Computed values

With transition-state theory on rev-vdW-DF2//r²SCAN+rVV10 (no better than guessing on published processes), we obtain for the initial uptake of RuO4 after the inhibitor 2,2,6,6-tetramethyl-3,5-heptanedione (enol) (100 Pa; a full layer wherever it stays) on Ru(0001) (bare) versus SiOCH, represented by methylated amorphous SiO2 with 2.8 Si–CH3 and 1.4 OH per nm² (10 Pa precursor partial pressure) (remark: this method missed its lab check on sticking probabilities; first steps on ideal surfaces, not a film's selectivity; one patch of a glass that a learned potential made; the slab may have a lower form; this approach missed its lab check on selectivity; uptake on Ru(0001) is rough; uptake on SiOCH may be too low) a log10 of the uptake rate ratio of Ru(0001) to SiOCH at 150 °C of 13.7, a log10 of the uptake rate ratio of Ru(0001) to SiOCH at 250 °C of 11.8 and a log10 of the uptake rate ratio of Ru(0001) to SiOCH at 350 °C of 10.4.